Calculations on a Bi atom occupying a Te lattice site (site 1 of 3) in Cd4Hg4S5Te3 (Pm) (1 out of 6) with DFT-r2SCAN (remark: doubtful: the moment doesn't fit the electron count, so bands are partly filled on this k-mesh) yield a total spin moment ms of the cell of 0.667 Bohr magnetons and a maximum atom-resolved spin moment of 0.174 Bohr magnetons.